DFT results

Na2SnO2 [Pbcn, orthorhombic] by r2SCAN+rVV10 with independent particles and HSE06's gap -> α at λ = 589 nm 0.00 per μm
BeWO4 [I41/amd, tetragonal] by an independent-particle absorption spectrum (r2SCAN, shifted to HSE06's gap) -> α at λ = 589 nm 0.00 per μm, Δn at 589 nm 0.105, computed energy of the absorption threshold above the fundamental gap 0.19 eV
Rb2Y2W3O13 [C2/c, monoclinic], gap: HSE06, wavelength: 589, thickness: 500 by r2SCAN with independent particles and HSE06's gap -> α at λ = 589 nm 0.00 per μm
ThHf3O8 [P-42m, tetragonal] by an independent-particle absorption spectrum (r2SCAN, shifted to HSE06's gap) -> α at λ = 589 nm 0.00 per μm, Δn at 589 nm 0.053, computed energy of the absorption threshold above the fundamental gap 0.67 eV
RbSbS2 [C2/c, monoclinic], gap: HSE06, wavelength: 589, thickness: 500 by an independent-particle absorption spectrum (r2SCAN, shifted to HSE06's gap) (remark: on HSE06's gap) -> α at λ = 589 nm 0.00 per μm, photovoltaic efficiency limit for an absorber thickness of 500 nm 8.7 %, refractive index at a wavelength of 589 nm 2.45, Δn at 589 nm 0.766
β-GeS2 by r2SCAN+rVV10 with independent particles and HSE06's gap -> α at λ = 589 nm 0.00 per μm
KAsBr4 [Pnna] by r2SCAN+rVV10 with independent particles and HSE06's gap -> α at λ = 589 nm 0.00 per μm
hexagonal YAlO3 [P63/mmc, hexagonal] by an independent-particle absorption spectrum (r2SCAN, shifted to HSE06's gap) -> α at λ = 589 nm 0.00 per μm, Δn at 589 nm 0.046, computed energy of the absorption threshold above the fundamental gap 0.56 eV [lab value: YAlO3 (Pnma): size of the birefringence 0.017 (single crystal, at 589 nm)]
Cs2Si2Se5 [C2/c, monoclinic] by r2SCAN+rVV10 with independent particles and HSE06's gap -> α at λ = 589 nm 0.00 per μm